Simulation summary

Q: What does HSE06 hybrid DFT give for an O atom (bonded to 2 Zn at 1.92 to 2.20 Å and 2 In at 2.19 Å; 2.5 Å from the defect's centre; 3.2 Å into the amorphous In3GaZn2O8 from the interface) at an O vacancy (charge +2; 5.2 Å into the amorphous In3GaZn2O8 from the interface) in a stack of a-Al$_2$O$_3$/a-In$_3$GaZn$_2$O$_8$ stack (remark: one small model of the interface; includes a wider rearrangement of the stack)?
A: The oxygen partial atomic charge (IAO scheme, ground state) is -1.05 e.

Task: estimate the HSE06 hybrid DFT result for an O atom (bonded to 2 Si at 1.64 Å with an angle of 166°; 2.2 Å from the defect's centre; 0.4 Å into the amorphous Si4O5N2 from the interface) at an N vacancy (charge 0; spin moment 1 μB; 0.4 Å into the amorphous Si4O5N2 from the interface) in a stack of Si$_4$O$_5$N$_2$/Si(001) (remark: one small model of the interface).
Answer: oxygen partial atomic charge (IAO scheme, ground state) -0.89 e

Task: estimate the HSE06 hybrid DFT result for an O atom (bonded to 2 Si at 1.61 to 1.62 Å with an angle of 132°; 2.2 Å from the defect's centre; 5.7 Å into the amorphous SiO2 from the other interface) at an O vacancy (charge 0; 5.8 Å into the amorphous SiO2 from the interface) in a stack of layer of (100)-oriented o-Hf$_{0.5}$Zr$_{0.5}$O$_2$ with an amorphous SiO$_2$ underlayer (remark: one small model of the interface; the alloy is an ordered stand-in).
Answer: oxygen partial atomic charge (IAO scheme, ground state) -0.92 e

Q: What does HSE06 hybrid DFT give for an O atom (bonded to 2 Al at 1.72 Å with an angle of 133°; 2.8 Å from the defect's centre; 2.1 Å into the amorphous Al2O3 from the interface) at an O vacancy with added N (charge -1; 1.8 Å into the amorphous Al2O3 from the interface) in a stack of a-Al$_2$O$_3$/a-InGaZnO$_4$ stack (remark: one small model of the interface)?
A: The oxygen partial atomic charge (IAO scheme, ground state) is -0.95 e.

Task: estimate the HSE06 hybrid DFT result for an O atom (bonded to 4 Al at 1.78 to 2.16 Å; 4.9 Å from the defect's centre; 3.3 Å into the amorphous Al2O3 from the interface) at interstitial H (charge +1; 1.8 Å into the amorphous Al2O3 from the interface) in a stack of a-ZrO$_2$/a-Al$_2$O$_3$ stack (remark: one small model of the interface).
Answer: oxygen partial atomic charge (IAO scheme, ground state) -0.87 e

Q: What does HSE06 hybrid DFT give for an O atom (bonded to 3 Hf at 2.09 to 2.17 Å; 4.8 Å from the defect's centre; 3.3 Å into the amorphous HfO2 from the SiO2/HfO2 interface nearest the channel's upper face) at an O vacancy (charge 0; 2.7 Å into the amorphous HfO2 from the SiO2/HfO2 interface nearest the channel's upper face) in a stack of HfO$_2$/SiO$_2$/Si(001) (remark: one small model of the interface)?
A: The oxygen partial atomic charge (IAO scheme, ground state) is -0.78 e.

Task: estimate the HSE06 hybrid DFT result for an O atom (bonded to 2 Si at 1.60 to 1.61 Å with an angle of 145°; 7.5 Å from the defect's centre; 4.9 Å into the amorphous SiO2 from the other interface) at interstitial H (charge +1; 1.3 Å into the amorphous SiO2 from the interface) in a stack of layer of (001)-oriented m-HfO$_2$ with an amorphous SiO$_2$ underlayer (remark: one small model of the interface).
Answer: oxygen partial atomic charge (IAO scheme, ground state) -0.92 e

Task: estimate the HSE06 hybrid DFT result for an O atom (bonded to 3 Hf at 2.02 to 2.23 Å; 0.6 Å from the defect's centre; 3.7 Å into the amorphous HfO2 from the interface) at an O vacancy (charge +2; 3.7 Å into the amorphous HfO2 from the interface) in a stack of a-HfO$_2$/a-InGaZn$_4$O$_7$ stack (remark: one small model of the interface; includes a wider rearrangement of the stack; atoms move off their sites; the defect has rebonded away from its first site).
Answer: oxygen partial atomic charge (IAO scheme, ground state) -0.78 e